formula  space group  functional  energy offset ΔE to the next same-spin valence band [eV]
Cs3Cu2Cl7  Ccce  r²SCAN+rVV10  0.44
rhombohedral ZnCoCm$_2$O$_6$  R-3  r²SCAN+U  0.00
Ca2ThNpN4  P2/m  DFT-r2SCAN  0.49
triclinic PdCrF$_6$  P-1  r²SCAN+U  0.21
monoclinic CsCrSnSe$_4$  Pm  r²SCAN+rVV10  0.00
MoTiSr₂O₆  C2/m  r²SCAN+U  0.00
trigonal LaFeN$_2$  P3$_1$21  DFT-r2SCAN  0.00
rhombohedral Cs$_4$EuBr$_6$  R-3c  r²SCAN+rVV10  0.00
Ag2CuMgCl6  P1  DFT-r2SCAN  0.01
monoclinic KTlCuBr$_4$  P2$_1$/m  r²SCAN+rVV10  0.00
monoclinic K$_2$TlCrBr$_6$  P2$_1$/c  r²SCAN+U+rVV10  0.00
CuF2  C2/m  DFT-r2SCAN  0.24
monoclinic AgHfCl$_6$  C2/m  r²SCAN+rVV10  0.08
tetragonal LaGdCu$_2$O$_2$Te$_2$  P4mm  DFT-r2SCAN  0.00
triclinic C$_8$H$_{22}$MnSi$_2$  P-1  r²SCAN+rVV10  0.17
orthorhombic TlGd$_2$CuS$_4$  Cmcm  DFT-r2SCAN  0.00